DFT results

With r2SCAN+rVV10, we obtain for ZnMe2 adsorbed on bare bixbyite In2O3(111) (molecular adsorption, coverage 0.56 nm⁻²) (remark: at best metastable, as a reacted form is lower in r2SCAN+rVV10) an E_def(surface) of 0.11 eV, a deformation energy of the adsorbate of 0.43 eV, an interaction energy of the strained adsorbate and surface in the distortion/interaction analysis of -1.70 eV and a nonlocal dispersion contribution to the adsorption energy of -0.32 eV.
With transition-state theory on optB88-vdW//r2SCAN+rVV10 (no better than guessing on published processes), we obtain for the initial uptake of B2H6 with no inhibitor on bare Si(100), with buckled dimers (p(2×2)) versus amorphous Si3N4 with 4.3 NH2 and 4.3 NH per nm² (precursor at 10 Pa) (remark: r2SCAN+rVV10 missed its lab check on sticking probabilities; first steps on ideal surfaces, not a film's selectivity; one patch of a glass that a learned potential made; the limits are for a further step that takes 1 s or no time; the slab has a lower form; this approach missed its lab check on selectivity; uptake on bare Si may be too low) a lower limit on log10 of the uptake rate on the bare Si surface normalized to that on Si₃N₄ at 400 °C of -2.8, a lower limit on log10 of the uptake rate on the bare Si surface normalized to that on Si₃N₄ at 500 °C of -4.1, a lower limit on log10 of the uptake rate on the bare Si surface normalized to that on Si₃N₄ at 600 °C of -5.1, a log10 uptake rate ratio (bare Si/Si₃N₄, 400 °C, upper bound) of 8.2, a log10 uptake rate ratio (bare Si/Si₃N₄, 500 °C, upper bound) of 8.8 and a log10 uptake rate ratio (bare Si/Si₃N₄, 600 °C, upper bound) of 9.3.
Calculations on Co on C's site in C in Fd-3m (charge +1, no free-carrier scattering, 1e20 defects/cm³) with PBEsol (partly with r2SCAN force constants) + T-matrix and Boltzmann transport (remark: the same calculation in r2SCAN missed its lab check on dopants that give free carriers; from a small supercell, whose images affect the defect strongly) yield an average rate of phonon scattering by defects at 4 THz of 1.5 ns⁻¹, an average rate of phonon scattering by defects at 6 THz of 27 ns⁻¹, an average rate of phonon scattering by defects at 8 THz of 670 ns⁻¹, an average rate of phonon scattering by defects at 12 THz of 55 ns⁻¹, an average rate of phonon scattering by defects at 16 THz of 98 ns⁻¹ and an average rate of phonon scattering by defects at 24 THz of 100 ns⁻¹.
With r2SCAN ΔSCF on r2SCAN+rVV10 geometries, we obtain for a surface Mo atom (bonded to 2 O and 10 Mo, and to Cl of the adsorbate; 1.1 Å below the adsorbate-free surface's top heavy atom) beside adsorbed atomic Cl on Mo(110), with half a layer of O in threefold hollows (2×1) (coverage 0.89 per nm²) a Mo 3d5/2 core-level binding energy (CLBE, Fermi-level reference, aligned to one measured peak) of 228.36 eV, a Mo 3d5/2 binding energy shift relative to the substrate peak of 0.46 eV, an initial-state component of the Mo 3d5/2 binding energy shift with respect to the substrate line of 0.57 eV and a ΔBE_final(Mo 3d5/2) vs. substrate peak of -0.11 eV.
Calculations on a Ga atom (bonded to 4 O; 3.21 Å from the defect) at interstitial H (charge +1; as a hydroxyl; nearest metals In at 2.5 Å, In at 2.6 Å, In at 2.7 Å, Zn at 2.9 Å and Ga at 3.2 Å) in amorphous InGaZnO4 of low density (4.75 g/cm³) with LAK on r2SCAN geometries (remark: such values missed their lab check; a learned potential made the glass) yield a NQCC C_Q for Ga-71 of -12.5 MHz.
With B3LYP-D4/C-PCM, we obtain for the first intermediate in the aqueous cleavage of the B-O bond of B(OH)2-OSi(OH)3 (a cluster model of borosilicate glass) by HCl (3 further explicit waters, etchant at 1 mol/L, its parts already together, associative path; at this point: adduct) an interatomic distance r(B-O) for the bond to the departing group of 1.429 Å, an internuclear separation R(B–Cl) of the new bond of 2.014 Å and an angle between the newly bound group and the leaving group at the reaction center of 106 deg.
With TASK on r2SCAN geometries, we obtain for monoclinic β-Ga₂O₃ (C2/m) with 2.78% of the O atoms replaced by Se (1.6×10²¹ cm⁻³) (periodic array of neutral dopants, site beside 3 Ga (1 of them tetrahedral), at the undoped r2SCAN lattice, no spin-orbit coupling) (remark: not checked against measurements) a dopant scattering strength for electrons 1.21 eV from the band edge at scattering vector 0.67 Å⁻¹, as rms matrix element times cell volume of 28 eV Å³.
With HSE06+rVV10 on r2SCAN+rVV10 geometries, we obtain for one Cr atom on free-standing monolayer 1H-WSe2 with a vacancy of one W and three of its Se neighbours (cut from the upper face) (where it lands from above, in a periodic sheet of 77 atoms) a highest occupied level relative to vacuum on the atom side of -5.48 eV and an absolute LUMO level on the vacuum scale, atom side of -4.86 eV.